ε-oxovanadium(V) phosphate (Cc, No. 9), substitutional Sn impurity at the P site (Sn_P)
functional: the study of a defect (r2SCAN, against HSE06's band edges)
defect's formation energy in mid-gap, under the growth that favours it: 3.55 eV

YAl2N3 (Cmc21), interstitial S
functional: the study of a defect (r2SCAN, against HSE06's band edges)
defect's formation energy in mid-gap, under the growth that favours it: 5.01 eV
interstitial's formation energy in mid-gap, from its element: 2.83 eV

orthorhombic Sb3AsS6 (Pmc2_1, No. 26), substitutional Si impurity at the As site (Si_As)
functional: the study of a defect (r2SCAN+rVV10, against HSE06's band edges)
defect's formation energy in mid-gap, under the growth that favours it: 0.63 eV

CaBi2O6 (P-31m), interstitial Ni
functional: the study of a defect (r2SCAN, against HSE06's band edges)
defect's formation energy in mid-gap, under the growth that favours it: -0.59 eV
interstitial's formation energy in mid-gap, from its element: -3.36 eV

beta-trisilicon tetranitride, Na interstitial defect (Na_i)
functional: the study of a defect (r2SCAN, against HSE06's band edges)
defect's formation energy in mid-gap, under the growth that favours it: 0.76 eV
interstitial's formation energy in mid-gap, from its element: 0.19 eV

monoclinic C6H5ON2Cl (P2_1/c, No. 14), substitutional B impurity at the C site (B_C)
functional: the study of a defect (r2SCAN+rVV10, against HSE06's band edges)
defect's formation energy in mid-gap, under the growth that favours it: 2.67 eV

cubic Bi3Ga5O12 (Ia-3d, No. 230), C interstitial defect (C_i)
functional: the study of a defect (r2SCAN, against HSE06's band edges)
defect's formation energy in mid-gap, under the growth that favours it: 4.81 eV

monoclinic Ca2CdAs2 (Cm, No. 8), substitutional C impurity at the As site (C_As)
functional: the study of a defect (r2SCAN+rVV10, against HSE06's band edges)
defect's formation energy in mid-gap, under the growth that favours it: 2.66 eV